FePt2, (10-10)-cut slab, approximately 13 Å thick by HISS => calculated VBM–CBM gap 0.00 eV
MgPd2As (space group Pnma) by HSEsol => density of electronic states g(E) within roughly 0.4 eV on either side of the Fermi level 0.247 states/eV per atom
triclinic Ca2Zn2P3 (space group P-1, no. 2), Se_P center (next to 3 Ca and 4 Zn), 1-in-12 replacement by hybrid DFT (HSE06) => calculated largest E_g near the Fermi energy 0.908 eV, calculated electronic gap between occupied and empty levels 0.000 eV
In4NP3, (11-20)-cut slab, thickness ≈ 10 Å, As substituted for the outermost P by DFT (r2SCAN) => CBM depth below vacuum 4.36 eV
orthorhombic Ta2MoVS8 (space group Pmm2, no. 25), neutral S_Ta center (site 1 of 2), 24-atom simulation cell by DFT (LDA) => density of electronic states g(E) within roughly 0.4 eV on either side of the Fermi level 0.531 states/eV per atom, electron spin polarization in an energy window around E_F -3.32 %, total spin moment per cell 1.627 Bohr magnetons, maximum local spin moment 0.568 Bohr magnetons
τ-Co23B6, Si_Co center (next to 3 B), 1-in-23 replacement by DFT-PBEsol => density of electronic states g(E) within roughly 0.4 eV on either side of the Fermi level 1.083 states/eV per atom, electron spin polarization in an energy window around E_F -46.51 %, total spin moment per cell 24.23 Bohr magnetons, maximum local spin moment 1.986 Bohr magnetons
orthorhombic WSi2C3(010) slab (space group Imm2, no. 44), 4.8 Å thick by hybrid DFT (HSE06) => calculated VBM–CBM gap 0.00 eV
orthorhombic KGaSb4 (space group Pnma, no. 62), neutral Va_K center, 48-atom supercell, referenced to the pure elements by r2SCAN+D3(BJ)-ATM => energy of formation 2.41 eV
triclinic Sb3SeS2 (space group P1, no. 1) by PET-MAD-S 1.6 (machine-learned potential) (remark: doubtful: it includes the strain energy of another functional's geometry) => heat of formation -0.09 eV atom⁻¹
monoclinic In5Al3As8 (space group Pm, no. 6), neutral Va_In center (site 2 of 5), 32-atom simulation cell by r2SCAN+D3(BJ) => maximum local spin moment 0.381 Bohr magnetons
Ruddlesden–Popper Sr3Ti2O7, H_O center (site 2 of 3), 1-in-14 replacement by r2SCAN-L (remark: doubtful: it includes the strain energy of another functional's geometry) => substitutional energy 4.63 eV
Fr2GeP2 (space group Ibam), neutral P vacancy, 30-atom cell by DFT (r2SCAN) => total spin moment per cell 1 Bohr magnetons, maximum local spin moment 0.164 Bohr magnetons
orthorhombic TaIrSi(110) slab (space group Pnma, no. 62), 9.7 Å thick by DFT (LDA) => work function 4.74 eV
monoclinic Pd2PtCu2 (space group Pm, no. 6) by PET-OMat-S (machine-learned potential) => aggregate shear-wave velocity V_S 2.157 km/s, Debye temperature derived from elastic moduli 298.5 K
rhombohedral InCrO3(10-11) slab (space group R-3, no. 148), 8.6 Å thick by DFT-PBEsol => surface energy 1.10 J/m²
orthorhombic Zr4Co(010) slab (space group Ibam, no. 72), 12.6 Å thick by PET-OMat-S (machine-learned potential) => surface energy 1.33 J/m²